Simulation summary

Crystal	Space group	Case	Theory	Remark	Surface formation energy [J m⁻²]
Sn$_{2}$Ag$_{2}$Co (11-20) surface	P-6m2	6.6 Å film	PBE	doubtful: it includes the strain energy of another functional's geometry	0.78
W$_{2}$Al (001) surface	Fmmm	13.1 Å film	PBEsol	-	3.91
AlN	F-43m	(110) surface, 6.2 Å film	r2SCAN	doubtful: it includes the strain energy of another functional's geometry	2.50
NbTaC$_{2}$ (11-20) surface	P-6m2	4.5 Å film	r2SCAN	doubtful: it includes the strain energy of another functional's geometry	2.75
Ba3Al2Si2	Immm	(100) surface, 8.5 Å film	PBEsol	-	0.83
BiCuSeO	P4/nmm	(100) surface, 5.8 Å film	PET-OMat-S (machine-learned potential)	-	0.47
hexagonal lanthanum(III) oxide (11-20) surface	P-3m1	3.9 Å film	PBE	doubtful: it includes the strain energy of another functional's geometry	0.80
AlNiCoRu (110) surface	F-43m	6.1 Å film	PBEsol	-	2.41
In$_{5}$PAs$_{4}$ (11-20) surface	R3m	8.6 Å film	PBE	doubtful: it includes the strain energy of another functional's geometry	0.44
Zn$_{3}$MgO$_{4}$ (11-20) surface	P3m1	4.9 Å film	MACE-MPA-0 (machine-learned potential)	-	1.07
Pt$_{2}$GeSi (100) surface	Pmn2$_{1}$	7.2 Å film	PET-OMat-S (machine-learned potential)	-	1.18
rutile GeO2	P42/mnm	(100) surface, 11.1 Å film	rigid-ion Morse (force field)	-	2.10
D019 Ti3In	P63/mmc	(0001) surface, 4.7 Å film	PET-OMAD-S (machine-learned potential)	-	1.62
IrInBi	F-43m	(110) surface, 11.4 Å film	PBE	doubtful: it includes the strain energy of another functional's geometry	0.67
wurtzite aluminum monophosphide (10-10) surface	P6$_{3}$mc	16.8 Å film	vdW-DF-cx	doubtful: it includes the strain energy of another functional's geometry	1.01
NbCoO$_{4}$ (110) surface	C2/m	10.8 Å film	PET-MAD-S 1.6 (machine-learned potential)	-	1.05